Simulation summary

Al-doped 4H-SiC (N_Al = 10^17.8 cm⁻³, T_growth = 1600 °C, anion share = 1); VASP (PBEsol); log₁₀(p/cm⁻³) 17.31; log10 of the compensating charge concentration in cm⁻³ 12.22; μ − μ_sat -1.31 eV
gallium-doped silicon with a dopant concentration of 10^19.6 cm⁻³, grown at 1200 °C under a hydrogen partial pressure of 10^0 bar; VASP (PBEsol); log₁₀(p/cm⁻³) 19.60; acceptor depth 0.0362 eV; μ − μ_sat -0.274 eV
ZnTe, doped with 10^19.3 cm⁻³ P, grown at 1000 °C with anion share 0.23; our DFT code (r²SCAN); log₁₀(p/cm⁻³) 19.30; μ − μ_sat -0.624 eV
SnS, doped with 10^18.7 cm⁻³ Li, grown at 300 °C with anion share 0.9; HSE (33% exact exchange) defect energies in mass action; log₁₀(p/cm⁻³) 18.70; log10 of the compensating charge concentration in cm⁻³ 12.24; log₁₀ solid solubility (cm⁻³) 19.23; μ − μ_sat -0.125 eV